DFT results

We ran LC-ωPBE-D3(BJ)/SMD//B3LYP-D4 on H2O2/F⁻-mediated oxidation of the Ge-Ge bond of GeH2(OH)-GeH3 (cluster model for Ge) in water (3 extra waters included explicitly, relative to the preassociated etchant at 1 M, single-step oxidation path) (remark: this method missed its lab check) and found that its ΔGRC relative to isolated reactants (T = 25 °C) is 9.7 kJ/mol, its free-energy barrier relative to infinitely separated reactants, 2 Ge-O bonds form, Ge-Ge breaks, O-O breaks, H transfer, 25 °C is 156.3 kJ/mol and its G(product complex) − G(separated reactants) at 25 °C is -350.5 kJ/mol.

When the aqueous cleavage of the Si-O bond of Si(OH)3-OSi(OSiH3)3 (a cluster model of SiO2) by water (helped by H3PO4) (3 further explicit waters, etchant at 1 mol/L, associative path) is calculated with ωB97M-V/C-PCM//B3LYP-D4 (remark: this method missed its lab check), the ΔGRC relative to isolated reactants (T = 25 °C) is 10.4 kJ/mol, the ΔG_TS1 relative to the sum of the isolated reactants (Si–O bond making, T = 25 °C) is 63.8 kJ/mol, the ΔG(INT) vs. separated reactants (adduct, 25 °C) is 52.5 kJ/mol, the ΔG_TS2 (Si-O breaking + 2 H transfers, T = 25 °C, relative to the free reactants) is 62.4 kJ/mol and the G(product complex) − G(separated reactants) at 25 °C is 32.0 kJ/mol.